DFT results

1. tetragonal V<sub>3</sub>Pd<sub>2</sub> (space group No. 139): GGA-PBEsol (remark: doubtful: it relaxed to a cell whose proportions differ from the given one's by over 8%) volume 13.6 Å³ per atom
2. cubic ZrRuIrAl (space group No. 216): r²SCAN+rVV10 volume 15.4 Å³ per atom
3. orthorhombic Al<sub>4</sub>N<sub>2</sub>AsSb (space group No. 25): BEEF-vdW energy of formation -0.41 eV per atom
4. tetragonal GeB<sub>2</sub>Se<sub>4</sub> (space group No. 97): GGA-PBEsol density 5.102 g/cm³, mean distance to the nearest neighbour 2.194 Å, lattice constant a 7.010 Å, lattice constant c 5.433 Å, mean distance from the Ge site to its 8 nearest neighbours 2.973 Å
5. monoclinic ordered Sn<sub>0.4</sub>Si<sub>0.3</sub>Ge<sub>0.3</sub> (space group No. 8): SevenNet-0 (machine-learned potential) shear modulus (Hill average) 16.89 GPa, Young's modulus (Hill average) 45.87 GPa, highest zone-centre vibration of the computed cell 343.4 cm⁻¹, energy of mixing from Sn2Si3 and Sn2Ge3 in the C2/m structure -1.923 meV/atom, Poisson's ratio (Hill average) 0.358, Vickers hardness (empirical estimate) 2.551 GPa
6. rhombohedral ordered In<sub>0.75</sub>Al<sub>0.25</sub>P<sub>0.75</sub>Sb<sub>0.25</sub> (space group No. 160): SG4 energy of formation -0.14 eV per atom
7. triclinic HgGaF<sub>4</sub> (space group No. 2): HSE06+D3(BJ) calculated smallest direct gap 3.607 eV, shear modulus (Hill average) 20.43 GPa, Young's modulus (Hill average) 52.21 GPa, Poisson's ratio (Hill average) 0.278
8. orthorhombic Ba<sub>2</sub>Bi<sub>3</sub> (space group No. 71), ε<sub>biax</sub> = +2% in the (001) plane, all other strains zero: GGA-PBEsol (remark: without LO-TO splitting) top optical phonon 100 cm⁻¹